DFT results

An O atom (bonded to 2 In and 1 Zn; 3.95 Å from the defect) at interstitial H (charge +1; as a hydroxyl; nearest metals Zn at 2.4 Å, Zn at 2.5 Å, In at 2.7 Å, Ga at 3.5 Å and In at 3.6 Å) in low-density amorphous InGaZnO4 (5.24 g/cm³) was studied in HSE06 on r2SCAN geometries (remark: such values missed their lab check; a learned potential made the glass), where its quadrupole coupling C_Q of ¹⁷O equals 4.06 MHz.